According to GGA-PBEsol, a Sb dopant on a Se site (next to 2 Ga and 4 In) in ordered In0.5Ga0.5Se (space group P4/mmm) (site fraction 1/16) has a D(E) averaged from about 0.4 eV below to about 0.4 eV above E_F of 0.359 states/eV per atom.

According to revTPSS, Sr2TiVO6 (space group P4/mmm) has a D(E) averaged from about 0.4 eV below to about 0.4 eV above E_F of 0.219 states/eV per atom and a near-E_F spin polarization of 81.27 %.

At the GGA-PBE level, Hf3W3C5 (space group Cm) shows a D(E) averaged from about 0.4 eV below to about 0.4 eV above E_F of 0.354 states/eV per atom.

At the r²SCAN level, a neutral Al-on-Rh antisite in CsCl-type AlRh (periodic cell with 32 atoms) (remark: doubtful) shows a D(E) averaged from about 0.4 eV below to about 0.4 eV above E_F of 0.315 states/eV per atom.

At the LAK level, a Ga dopant on a Si site (site 3 of 7) in Si7CGe6 (space group Cm) (doped with 14.3% gallium) shows a D(E) averaged from about 0.4 eV below to about 0.4 eV above E_F of 0.132 states/eV per atom.

At the PBE+D3 level, a neutral Cu-on-Au antisite in auricupride (Cu3Au) (periodic cell with 32 atoms) shows a D(E) averaged from about 0.4 eV below to about 0.4 eV above E_F of 0.270 states/eV per atom.

According to GGA-PBE, a neutral Au-on-Cu antisite in YAuCu4 (space group F-43m) (periodic cell with 24 atoms) has a D(E) averaged from about 0.4 eV below to about 0.4 eV above E_F of 0.481 states/eV per atom.

At the GGA-PBE level, the (11-20) surface plane of NiAs-type chromium monoantimonide (6.0 Å thick film) shows a D(E) averaged from about 0.4 eV below to about 0.4 eV above E_F of 0.665 states/eV per atom, a near-E_F spin polarization of 27.02 % and a largest atomic spin magnetic moment of 3.353 Bohr magnetons.

At the GFN1-xTB (tight binding) level, Si7C (space group P-43m) shows a D(E) averaged from about 0.4 eV below to about 0.4 eV above E_F of 0.213 states/eV per atom, a shear modulus (VRH average) of 51.77 GPa, a Young's modulus (Voigt–Reuss–Hill average) of 133.5 GPa, an enthalpy of mixing ΔH_mix with respect to pure Fd-3m carbon and Fd-3m silicon of 172.7 meV/atom, a polycrystalline Poisson's ratio ν (Hill average) of 0.290 and a Vickers hardness H_V from an empirical formula of 7.817 GPa.

At the r²SCAN level, a Zr dopant on a Hf site in HfNbCN (space group R3m) (doped with 7.69% zirconium) shows a D(E) averaged from about 0.4 eV below to about 0.4 eV above E_F of 0.308 states/eV per atom.

According to vdW-DF2, rock salt hafnium(IV) carbide (space group Fm-3m) has a D(E) averaged from about 0.4 eV below to about 0.4 eV above E_F of 0.136 states/eV per atom.

According to r²SCAN+SOC, TaW2MoN4 (space group P3m1) has a D(E) averaged from about 0.4 eV below to about 0.4 eV above E_F of 0.331 states/eV per atom.